DFT results

monoclinic ZrTiSiGe [#6], +1.6% [010] uniaxial strain by DFT-PBE => density of states within about 0.4 eV of the Fermi level 0.407 states/eV per atom
hexagonal Fe5Si3 [#193] by DFT-PBEsol => density of states within about 0.4 eV of the Fermi level 0.873 states/eV per atom, spin polarisation near the Fermi level -47.29 %, largest spin moment on one atom 1.842 μB; vs lab value: ordered moment 1.55 μB (D8_8 (Mn5Si3 type), for Fe, 0 K, 6g site)
rhombohedral NbMoAl10 [#148] by DFT-r2SCAN => density of states within about 0.4 eV of the Fermi level 0.205 states/eV per atom
trigonal Zr2HfCN2 [#156] by DFT-r2SCAN => density of states within about 0.4 eV of the Fermi level 0.273 states/eV per atom